Calculated properties

crystal; system; method; remark; segregation energy from its most stable site in bulk Mo (negative if bound) [eV]
asymmetric coincidence-site-lattice GB in bcc Mo, Σ = 75, 52.2°, (3 -4 0)/(2 -11 10), with O interstitial; MLIP stability rank 1/142 (rank 1 most stable), solute coverage 0.67 atoms/nm²; GGA-PBEsol; not checked against measurements; -2.85